HISS predicts that an O vacancy with 2 N in place of 2 O beside it near the interface of amorphous SiO2 on amorphous InGaZnO4 (model 2) (0.5 Å into the amorphous InGaZnO4 from interface 1) (remark: one site in one model; a metastable level in HSE06; the same calculation in HSE06 missed its lab check) has a +3/+2 trap level above the valence band edge of amorphous InGaZnO4 of 1.82 eV and a +2/+1 trap level above the valence band edge of amorphous InGaZnO4 of 1.05 eV.